DFT results

* CdBi2 (I4122): r2SCAN a 8.948 Å, unit-cell edge length c 5.245 Å
* orthorhombic ordered Sn₀.₁₂₅Si₀.₈₇₅C (Fmm2), In atom occupying a Si lattice site (site 1 of 3), 1 in every 14 substituted: r2SCAN a 6.286 Å, length of lattice vector b 12.70 Å, unit-cell edge length c 9.032 Å, average bond length at the dopant site (4 nearest neighbors) 2.161 Å, relative change in volume per atom 3.051 %
* CoAsS (Pca21), Ge substituting for As, 1 in 8: r2SCAN a 5.561 Å, length of lattice vector b 5.573 Å, unit-cell edge length c 5.557 Å, average bond length at the dopant site (4 nearest neighbors) 2.369 Å, relative change in volume per atom 0.152 %
* rhombohedral Al₂C₃Hf₂Ti₃ (R3̄m), Ta atom occupying a Ti lattice site (3-fold site), 1 in every 12 substituted: r2SCAN a 3.160 Å, unit-cell edge length c 49.40 Å, average bond length at the dopant site (3 nearest neighbors) 2.156 Å, relative change in volume per atom 0.049 %
* tetragonal AgBaCuSb₂ (P4/nmm): r2SCAN a 4.772 Å, unit-cell edge length c 11.08 Å, ρ_calc 7.272 g cm⁻³, avg. NN distance r_NN 2.883 Å, minimum nearest-neighbour distance 2.628 Å
* Cu2ZnSiS4 (Pc), Br substituting for S (site 2 of 4), 1 in 16: HSE06 a 6.165 Å, length of lattice vector b 6.434 Å, unit-cell edge length c 9.865 Å, average bond length at the dopant site (4 nearest neighbors) 2.615 Å, relative change in volume per atom 2.731 %
* LaCu2BiO2Te2 (P4mm): r2SCAN a 4.113 Å, unit-cell edge length c 9.483 Å
* monoclinic SSb₂Te₂ (Cm): rev-vdW-DF2 a 7.240 Å, length of lattice vector b 4.178 Å, unit-cell edge length c 19.67 Å
* triclinic C₇Hf₅Ti₂ (P1̄), Na atom occupying a Hf lattice site (site 3 of 3), 1 in every 10 substituted: r2SCAN a 3.231 Å, length of lattice vector b 7.227 Å, unit-cell edge length c 7.915 Å, average bond length at the dopant site (6 nearest neighbors) 2.440 Å, relative change in volume per atom 0.719 %
* Cd2Zn2Se3Te (C2), Bi substituting for Te, 1 in 4: r2SCAN a 13.40 Å, length of lattice vector b 6.007 Å, unit-cell edge length c 5.999 Å, average bond length at the dopant site (4 nearest neighbors) 2.760 Å, relative change in volume per atom 0.508 %
* Heusler Co2MnGa (Fm-3m), Cu substituting for Mn, 1 in 8: r2SCAN a 5.698 Å, average bond length at the dopant site (8 nearest neighbors) 2.417 Å, relative change in volume per atom 0.998 %
* triclinic Cs₂MnSnTe₄ (P1̄), Fe atom occupying a Mn lattice site, 1 in every 4 substituted: r2SCAN a 6.823 Å, length of lattice vector b 8.412 Å, unit-cell edge length c 13.62 Å, average bond length at the dopant site (4 nearest neighbors) 2.691 Å, relative change in volume per atom -0.308 %
* tetragonal ordered Ge₀.₂₅Si₀.₇₅ (P4̄m2): r2SCAN a 3.888 Å, unit-cell edge length c 16.46 Å
* monoclinic S₄Se₂Sn₂Ta (Cm): rVV10 a 20.13 Å, length of lattice vector b 3.684 Å, unit-cell edge length c 5.925 Å, ρ_calc 5.327 g cm⁻³, avg. NN distance r_NN 2.565 Å, angle between the a and c axes of the conventional cell 91.41 °
* Pt5Ag (Pm): r2SCAN a 2.741 Å, length of lattice vector b 4.713 Å, unit-cell edge length c 7.393 Å, ρ_calc 19.16 g cm⁻³, avg. NN distance r_NN 2.741 Å, mean separation ⟨d⟩ between silver and its 12 closest neighbors 2.817 Å
* L12 CrPd3 (Pm-3m), Co substituting for Cr, 1 in 8: PBEsol a 3.839 Å, average bond length at the dopant site (12 nearest neighbors) 2.709 Å, relative change in volume per atom -0.401 %